DFT results

Within SCAN+rVV10, beta1-AlCu$_3$ (under biaxial strain of +1.5% in the (110) plane) is found to have a volume of 12.0 Å³ per atom. Within PBEsol, orthorhombic VHf$_3$ (space group Cmcm) is found to have a volume of 19.4 Å³ per atom.